With PET-MAD-S 1.6 (machine-learned potential), we obtain for Ta2Pd3Au4 (C2/m) a shear modulus (Hill average) of 50.16 GPa, a Young's modulus (Hill average) of 137.5 GPa, a Poisson's ratio (Hill average) of 0.371, a longitudinal speed of sound in a polycrystal of 3.832 km/s, a transverse speed of sound in a polycrystal of 1.737 km/s and an elastic Debye temperature of 229.9 K.
Calculations on InWBa₂O₆ (#225) with DFT (PBEsol) yield a shear modulus (Hill average) of 75.41 GPa, a Young's modulus (Hill average) of 195.5 GPa, an elastic constant C11 of 275.2 GPa, an elastic constant C12 of 102.4 GPa, an elastic constant C44 of 68.86 GPa and a Poisson's ratio (Hill average) of 0.296.
Calculations on Re₂YLaCSi₂ (#8) with PET-OMat-S (machine-learned potential) yield a shear modulus (Hill average) of 61.28 GPa, a Young's modulus (Hill average) of 156.9 GPa, a Poisson's ratio (Hill average) of 0.281, a longitudinal speed of sound in a polycrystal of 4.800 km/s, a transverse speed of sound in a polycrystal of 2.651 km/s and an elastic Debye temperature of 334.4 K.
Calculations on CdHf₂C (#63) with PET-OMAD-S (machine-learned potential) yield a shear modulus (Hill average) of 72.66 GPa, a Young's modulus (Hill average) of 181.1 GPa, a Poisson's ratio (Hill average) of 0.246, a longitudinal speed of sound in a polycrystal of 4.238 km/s, a transverse speed of sound in a polycrystal of 2.460 km/s and an elastic Debye temperature of 318.3 K.